{"compound": "4H-SiC", "space_group": "P63mc", "system": "F on C's site next to Sc on Si's site, 4H polytype, charge -1, spin 1/2, on the hexagonal site of Si and the quasi-cubic site of C, about Cs symmetry, nucleus: C with 4 Si at 1.88 to 1.89 Å, 6.36 Å from the atom with the most spin, mean of 2 alike", "method": "HSE06 hybrid DFT", "smallest-magnitude principal value of the ¹³C hyperfine tensor [MHz]": 11.5, "principal ¹³C hyperfine coupling constant of intermediate magnitude [MHz]": 11.6, "largest-magnitude principal value of the ¹³C hyperfine tensor [MHz]": 14.2, "core-polarization contribution to the ¹³C isotropic hyperfine coupling constant [MHz]": -0.58}